Calculated properties

When the titanium nitride Ti6N (space group #162) ((0001) biaxial strain, ε = +1%) is calculated with WC, the D(E) averaged from about 0.2 eV below to about 0.2 eV above E_F is 0.917 states/eV per atom. When the Ni-Ag-In compound NiAgIn4 (space group #123) is calculated with r²SCAN (remark: without LO-TO splitting), the highest optical phonon frequency at Γ is 187 cm⁻¹. We ran r²SCAN on the Nb-Rh-Co compound NbRhCo4 (space group #216) (remark: doubtful) and found that its longitudinal wave velocity of the polycrystalline aggregate is 5.901 km s⁻¹, its v_t (polycrystal) is 2.964 km s⁻¹ and its elastic Debye temperature θ_D is 427.8 K. We ran r²SCAN on Ge5Si3 (space group #8) ((010) biaxial strain, ε = -2%) and found that its volume is 21.0 Å^3/atom. We ran GGA-PBEsol on Rh3Sb (space group I4/mmm) and found that its D(E) averaged from about 0.2 eV below to about 0.2 eV above E_F is 1.397 states/eV per atom, its mean magnitude of the group velocity on the Fermi surface is 2.345 10⁵ m/s, its G_VRH is 74.28 GPa, its Hill Young's modulus E_H is 201.6 GPa, its elastic modulus C11 is 297.4 GPa and its elastic modulus C12 is 207.7 GPa. We ran GGA-PBEsol on lithium nitride (Li3N) (space group #221) (under uniaxial strain of +3% in the [001] direction, other dimensions fixed) and found that its average nearest-neighbour interatomic distance is 1.943 angstrom, its shortest Li–neighbor distance in the first coordination shell is 1.928 angstrom and its first-shell Li bond distance (max.) is 1.986 angstrom. We ran GLLB-SC on NaAg2BiBr3Cl3 (space group #1) and found that its calculated energy band gap is 4.42 eV. We ran GGA-PBEsol on Pb2SnSe2Te (space group P-3m1) (+4.5% biaxial strain in the (10-10) plane, other dimensions held) and found that its lowest optical phonon frequency at Γ (imaginary shown as negative) is -59.50 cm⁻¹. We ran HSE on CdHgZn4Se2Te4 (space group #5) and found that its calculated energy band gap is 1.33 eV. We ran HSE06+D3(BJ) on the palladium platinum tin sulfide PdPtSn2S8 (space group #2) and found that its formation enthalpy is -0.53 eV atom⁻¹. We ran GGA-PBEsol on the iron sulfide Fe5S4 (space group #87) and found that its D(E) averaged from about 0.2 eV below to about 0.2 eV above E_F is 0.778 states/eV per atom, its spin polarization near the Fermi level is 9.41 %, its G_VRH is 74.44 GPa, its Hill Young's modulus E_H is 192.6 GPa, its elastic modulus C11 is 214.6 GPa and its elastic modulus C12 is 132.9 GPa. When the scandium zinc tin oxide Sc2ZnSnO6 (space group #146) (ε_[0001] = +2%, uniaxial) is calculated with HSE, the calculated energy band gap is 4.79 eV. When Ca2Fe2OS2F2 (space group #139) is calculated with GGA-PBEsol, the formation enthalpy is -2.05 eV atom⁻¹. When the calcium lithium arsenide CaLiAs (space group #139) is calculated with r²SCAN (remark: without LO-TO splitting), the highest optical phonon frequency at Γ is 362 cm⁻¹. We ran PBEsol+SOC on the Ti-Ni-Al compound TiNi2Al3 (space group #123) and found that its calculated energy band gap is 0.00 eV. When the Sr-Li-Zn-Ga compound SrLiZn2Ga (space group #44) is calculated with PET-MAD-S 1.6 (machine-learned potential), the formation enthalpy is -0.26 eV atom⁻¹. We ran r²SCAN on the Pt-Au compound PtAu2 (space group #12) (ε_[100] = -2.4%, uniaxial) and found that its volume is 16.7 Å^3/atom. When the Nb-V-Mo compound NbV2Mo (space group #216) is calculated with HSE, the formation enthalpy is -0.01 eV atom⁻¹. We ran Stillinger-Weber (force field) on Cd3Hg2S4Te (space group #44) and found that its bulk elastic modulus is 59 GPa. We ran vdW-DF-cx on LaAu (space group Cmcm) and found that its volume is 26.7 Å^3/atom. When PtSe (space group P42/mmc) is calculated with SG4, the volume is 21.2 Å^3/atom. When Ga5AsSb4 (space group #119) is calculated with PET-OMAD-S (machine-learned potential), the elastic modulus C44 is 36.74 GPa, the ν_VRH is 0.268, the empirically estimated Vickers hardness is 4.220 GPa, the longitudinal wave velocity of the polycrystalline aggregate is 3.992 km s⁻¹, the v_t (polycrystal) is 2.246 km s⁻¹ and the elastic Debye temperature θ_D is 247.1 K. We ran PBEsol+D3(BJ) on Cd4MgSeTe4 (space group #160) (remark: doubtful: it includes the strain energy of another functional's geometry) and found that its formation enthalpy is -0.38 eV atom⁻¹. When the Ti-Fe-Ni-Al compound TiFeNiAl (space group #216) is calculated with r²SCAN, the unit-cell edge length a is 5.838 angstrom, the calculated density is 6.322 g cm⁻³ and the average nearest-neighbour interatomic distance is 2.528 angstrom. We ran PET-OMat-S (machine-learned potential) on Zn4SSe2Te (space group #160) and found that its lowest optical phonon frequency at Γ (imaginary shown as negative) is 36.08 cm⁻¹. When the tin germanide SnGe4 (space group #74) is calculated with GFN1-xTB (tight binding), the elastic Debye temperature θ_D is 256.0 K. When the Ti-Co compound Ti3Co (space group #71) is calculated with CHGNet 0.3.0 (machine-learned potential), the volume is 15.2 Å^3/atom. When Ru2CuAl3 (space group P3m1) is calculated with rMS-RPBEl, the volume is 14.1 Å^3/atom. When BeSiSb2 (space group I-42d) is calculated with HSE, the calculated minimum direct band gap is 1.382 eV. We ran r²SCAN on Sr2K2AsPO8 (space group Amm2) and found that its calculated density is 3.677 g cm⁻³, its average nearest-neighbour interatomic distance is 1.889 angstrom, its unit-cell edge length a is 7.857 angstrom, its unit cell dimension b is 5.800 angstrom, its c-axis lattice parameter is 9.657 angstrom and its mean first-shell distance at the K site is 2.702 angstrom. We ran MACE-MPA-0 (machine-learned potential) on Mg2CdZn3Te6 (space group P3m1) (remark: without LO-TO splitting) and found that its highest optical phonon frequency at Γ is 179 cm⁻¹. When the sodium gold cobalt oxide Na2AuCoO4 (space group #8) ((100) biaxial strain, ε = +1.5%) is calculated with WC, the magnetic moment per atom is 0.00 Bohr magnetons per atom.